DFT results

Task: estimate the PBEsol on HSE06 geometries result for silicon on the carbon site adjacent to a vanadium atom occupying a silicon lattice site in 4H-silicon carbide (P63mc, hexagonal) (4H polytype, charge +2, spin 1/2, on the hexagonal site of C and the hexagonal site of Si, about Cs symmetry, nucleus: Si with 4 C at 1.88 to 1.90 Å, 3.59 Å from the atom with the most spin, mean of 2 alike) (remark: rough, as it's sensitive to the k-mesh; the isotropic part lacks core polarization).
Answer: isotropic ²⁹Si hyperfine coupling a -10.7 MHz and axial ²⁹Si hyperfine coupling b (A∥ = a + 2b) -0.84 MHz

Task: estimate the r2SCAN on HSE06 geometries result for In on Si's site next to interstitial Cr in diamond cubic Si (Fd-3m) (charge 0, spin 5/2, about C3v symmetry, nucleus: Si with 4 Si at 2.32 to 2.42 Å and 1 Cr at 2.50 Å, 2.5 Å from the atom with the most spin, mean of 3 alike) (remark: the isotropic part lacks core polarization).
Answer: isotropic ²⁹Si hyperfine coupling a 7.81 MHz and axial ²⁹Si hyperfine coupling b (A∥ = a + 2b) 0.82 MHz

Task: estimate the DD-PBE0 on HSE06 geometries result for Sb on Hf's site in HfSiO4 (I41/amd) (charge -2, spin 1/2, about D2d symmetry, nucleus: Si with 4 O at 1.61 to 1.65 Å, 3.03 Å from the atom with the most spin, mean of 2 alike) (remark: this charge is never the stable one; the isotropic part lacks core polarization).
Answer: isotropic ²⁹Si hyperfine coupling a 5.21 MHz and axial ²⁹Si hyperfine coupling b (A∥ = a + 2b) -0.15 MHz

Q: What does DD-PBE0 on HSE06 geometries give for a silicon atom occupying a boron lattice site adjacent to a silicon atom occupying a boron lattice site (Si_B–Si_B) in boron nitride (F-43m, cubic) (charge +1, spin 1/2, about C2v symmetry, nucleus: Si with 4 N at 1.70 to 1.73 Å, part of the defect and with the most spin, mean of 2 alike) (remark: the isotropic part lacks core polarization)?
A: The isotropic ²⁹Si hyperfine coupling a is -61.1 MHz and the axial ²⁹Si hyperfine coupling b (A∥ = a + 2b) is -23.5 MHz.

Q: What does r2SCAN on HSE06 geometries give for a lanthanum atom occupying a zirconium lattice site adjacent to an oxygen vacancy (La_Zr–V_O) in zircon (ZrSiO4) (charge -2, spin 1/2, about Cs symmetry, nucleus: Si with 3 O at 1.69 to 1.72 Å, 3.03 Å from the atom with the most spin) (remark: the isotropic part lacks core polarization)?
A: The isotropic ²⁹Si hyperfine coupling a is -98.8 MHz and the axial ²⁹Si hyperfine coupling b (A∥ = a + 2b) is -9.75 MHz.

Task: estimate the PBEsol on HSE06 geometries result for B on Si's site next to P on Si's site in Si2N2O (Cmc21) (charge -1, spin 1/2, about C1 symmetry, nucleus: Si with 1 O at 1.63 Å and 3 N at 1.71 to 1.73 Å, 4.65 Å from the atom with the most spin) (remark: this charge is never the stable one; the isotropic part lacks core polarization).
Answer: isotropic ²⁹Si hyperfine coupling a -17.0 MHz and axial ²⁹Si hyperfine coupling b (A∥ = a + 2b) -1.48 MHz

Q: What does HSE06 hybrid DFT give for a gallium atom occupying a silicon lattice site adjacent to a sulfur atom occupying an oxygen lattice site (Ga_Si–S_O) in quartz (silica) (P3221, trigonal) (charge 0, spin 1/2, about C1 symmetry, nucleus: Si with 3 O at 1.59 to 1.60 Å and 1 S at 2.12 Å, 2.12 Å from the atom with the most spin) (remark: the isotropic part lacks core polarization)?
A: The isotropic ²⁹Si hyperfine coupling a is 24.9 MHz and the axial ²⁹Si hyperfine coupling b (A∥ = a + 2b) is 0.54 MHz.

Q: What does r2SCAN on HSE06 geometries give for an aluminum atom occupying a silicon lattice site adjacent to silicon on the nitrogen site (Al_Si–Si_N) in β-silicon nitride (P63/m, hexagonal) (charge +1, spin 1/2, on the N site with 3 Si at a mean 1.73 Å, about C1 symmetry, nucleus: Si with 3 N at 1.71 to 1.73 Å and 1 Si at 2.21 Å, 2.21 Å from the atom with the most spin) (remark: this charge is never the stable one; the isotropic part lacks core polarization)?
A: The isotropic ²⁹Si hyperfine coupling a is -22.0 MHz and the axial ²⁹Si hyperfine coupling b (A∥ = a + 2b) is -4.24 MHz.

Task: estimate the DD-PBE0 on HSE06 geometries result for an iron atom occupying a silicon lattice site (Fe_Si) in zincblende Si0.5Ge0.5 (an ordered alloy, charge 0, spin 2, about C3v symmetry, nucleus: Si with 4 Ge at 2.38 to 2.41 Å, 3.96 Å from the atom with the most spin, mean of 6 alike) (remark: the isotropic part lacks core polarization).
Answer: isotropic ²⁹Si hyperfine coupling a -5.55 MHz and axial ²⁹Si hyperfine coupling b (A∥ = a + 2b) -1.08 MHz